First-principles data

Cs2NaMnH6 (P-3m1, trigonal) by LDA+SOC -> magnetization M 0.20 μB/atom
ordered Hf0.5Zr0.5SeTe (P-3m1, trigonal), Te_Se^× (next to 3 Hf), 48-atom cell, from the pure elements by rVV10 -> formation energy 0.80 eV